First-principles data

crystal  method  remark  result
amorphous lanthanum silicon titanium oxynitride (La0.58Si0.37Ti0.05O1.308N0.268)  a learned potential  -  mass density ρm 5.078 g/cm3; total atomic number density 66.745 atoms/nm³; average cation coordination 5.891
amorphous Ta0.61Ti0.28Hf0.11O2.31  r2SCAN+rVV10  a learned potential made the glass  electronic contribution to the dielectric constant 4.54; total static dielectric constant 20.0